{"formula": "orthorhombic RuWO₅", "sg": "Amm2", "case": "(010) surface, 7.8 Å slab", "xc": "LDA", "remark": "doubtful: it includes the strain energy of another functional's geometry", "specific surface energy [J m⁻²]": 1.02}
{"formula": "tetragonal CaPd₂Ge₂", "sg": "I4/mmm", "case": "(100) surface, 4.4 Å slab", "xc": "optB88-vdW", "remark": "doubtful: it includes the strain energy of another functional's geometry", "specific surface energy [J m⁻²]": 1.01}
{"formula": "L12 MnNi₃", "sg": "Pm-3m", "case": "(111) surface, 8.2 Å slab", "xc": "RPBE", "remark": "doubtful: it includes the strain energy of another functional's geometry", "specific surface energy [J m⁻²]": 1.77}
{"formula": "CsRb", "sg": "P21/m", "case": "(010) surface, 12.6 Å film", "xc": "GGA-PBEsol", "specific surface energy [J m⁻²]": 0.08}
{"formula": "hexagonal PbSnSb₂", "sg": "P-6m2", "case": "(11-20) surface, 7.7 Å slab", "xc": "GGA-PBE", "specific surface energy [J m⁻²]": 0.30}
{"formula": "α-cristobalite GeO2", "sg": "P41212", "case": "(100) surface, 5.0 Å film", "xc": "SevenNet-l3i5+D3(BJ) (machine-learned potential)", "specific surface energy [J m⁻²]": 0.62}
{"formula": "Mo3TlTe3", "sg": "P63/m", "case": "(10-10) surface, 8.4 Å film", "xc": "GGA-PBE", "specific surface energy [J m⁻²]": 0.08}
{"formula": "monoclinic Li₂Ga₂Se₃S", "sg": "Cm", "case": "(010) surface, 3.9 Å slab", "xc": "SevenNet-l3i5 (machine-learned potential)", "specific surface energy [J m⁻²]": 0.14}
{"formula": "α-quartz silica", "case": "(0001) surface, 11.0 Å slab", "measured": "SiO2 (quartz, P3121): mean surface energy 0.78 J/m² (powder)", "xc": "RPBE", "remark": "doubtful: it includes the strain energy of another functional's geometry", "specific surface energy [J m⁻²]": 2.07}
{"formula": "arsenopyrite (iron arsenic sulfide)", "case": "(010) surface, 11.2 Å slab", "xc": "r2SCAN+rVV10", "remark": "doubtful: it includes the strain energy of another functional's geometry", "specific surface energy [J m⁻²]": 1.58}
{"formula": "monoclinic ordered Sn₀.₅Ge₀.₅Te", "sg": "Cm", "case": "(010) surface, 12.9 Å slab", "xc": "GGA-PBE", "remark": "doubtful: it includes the strain energy of another functional's geometry", "specific surface energy [J m⁻²]": 0.22}
{"formula": "w-boron nitride", "case": "(11-20) surface, 3.8 Å slab", "xc": "MACE-MPA-0 (machine-learned potential)", "specific surface energy [J m⁻²]": 2.38}
{"formula": "B20 nickel monosilicide", "sg": "P2₁3", "case": "(001) surface, 8.9 Å slab", "xc": "SevenNet-0 (machine-learned potential)", "specific surface energy [J m⁻²]": 0.65}
{"formula": "rhombohedral CoPtSi₄", "sg": "R-3m", "case": "(11-20) surface, 7.8 Å slab", "xc": "GGA-PBE", "specific surface energy [J m⁻²]": 1.34}
{"formula": "tetragonal ordered InP₀.₅As₀.₅", "sg": "I-42d", "case": "(110) surface, 8.6 Å slab", "xc": "PET-OMat-S (machine-learned potential)", "specific surface energy [J m⁻²]": 0.50}
{"formula": "rhombohedral PdCoOSe", "sg": "R3m", "case": "(11-20) surface, 9.5 Å slab", "xc": "LDA", "remark": "doubtful: it includes the strain energy of another functional's geometry", "specific surface energy [J m⁻²]": 0.50}
{"formula": "SrGe2", "sg": "P-3m1", "case": "(11-20) surface, 10.3 Å film", "xc": "LDA", "remark": "doubtful: it includes the strain energy of another functional's geometry", "specific surface energy [J m⁻²]": 0.87}
{"formula": "FeSi-type PtAl", "case": "(001) surface, 9.8 Å slab", "xc": "PET-MAD-S 1.6 (machine-learned potential)", "specific surface energy [J m⁻²]": 1.57}
{"formula": "wurtzite AlSb", "sg": "P63mc", "case": "(10-10) surface, 11.3 Å film", "xc": "PET-OMat-S (machine-learned potential)", "specific surface energy [J m⁻²]": 0.48}
{"formula": "alpha-aluminum", "case": "(111) surface, 6.9 Å slab", "measured": "Al (fcc, Fm-3m): mean surface energy 1.085 J/m² (polycrystal)", "xc": "LDA", "remark": "doubtful: it includes the strain energy of another functional's geometry", "specific surface energy [J m⁻²]": 0.95}
{"formula": "β-tin", "sg": "I4₁/amd", "case": "(101) surface, 11.3 Å slab", "measured": "Sn (I41/amd): mean surface energy 0.685 J/m² (solid-vapour, at the melting point)", "xc": "PW91", "remark": "doubtful: it includes the strain energy of another functional's geometry", "specific surface energy [J m⁻²]": 0.37}
{"formula": "MgZnO2", "sg": "C2/m", "case": "(100) surface, 6.4 Å film", "xc": "MACE-MPA-0 (machine-learned potential)", "specific surface energy [J m⁻²]": 0.75}
{"formula": "cubic PtInGa", "sg": "F-43m", "case": "(110) surface, 4.4 Å slab", "xc": "GGA-PBEsol", "specific surface energy [J m⁻²]": 0.97}
{"formula": "Ga3NAs2", "sg": "I-4m2", "case": "(100) surface, 7.6 Å film", "xc": "GGA-PBE", "specific surface energy [J m⁻²]": 0.43}
{"formula": "orthorhombic Al₅PAs₃Sb", "sg": "Imm2", "case": "(010) surface, 8.2 Å slab", "xc": "GGA-PBE", "specific surface energy [J m⁻²]": 0.66}
{"formula": "ThCo2Sn2", "sg": "P4/nmm", "case": "(100) surface, 4.4 Å film", "xc": "GGA-PBEsol", "specific surface energy [J m⁻²]": 1.08}
{"formula": "CaGa2As2", "sg": "R-3m", "case": "(11-20) surface, 6.1 Å film", "xc": "rev-vdW-DF2", "remark": "doubtful: it includes the strain energy of another functional's geometry", "specific surface energy [J m⁻²]": 0.89}
{"formula": "NaCl-type lanthanum monotelluride", "case": "(001) surface, 19.5 Å slab", "xc": "RPBE", "remark": "doubtful: it includes the strain energy of another functional's geometry", "specific surface energy [J m⁻²]": 0.24}
{"formula": "pyrite-type palladium diarsenide", "case": "(001) surface, 6.1 Å slab", "xc": "r²SCAN", "remark": "doubtful: it includes the strain energy of another functional's geometry", "specific surface energy [J m⁻²]": 0.75}
{"formula": "AlGaPAs", "sg": "Pmc21", "case": "(010) surface, 6.8 Å film", "xc": "GGA-PBE", "remark": "doubtful: it includes the strain energy of another functional's geometry", "specific surface energy [J m⁻²]": 0.53}
{"formula": "trigonal CuFeOSe", "sg": "P3m1", "case": "(11-20) surface, 7.0 Å slab", "xc": "GGA-PBE", "remark": "not the ground state", "specific surface energy [J m⁻²]": 0.04}
{"formula": "rhombohedral AlBNSb", "sg": "R3m", "case": "(11-20) surface, 6.8 Å slab", "xc": "PET-OMat-S (machine-learned potential)", "specific surface energy [J m⁻²]": 0.41}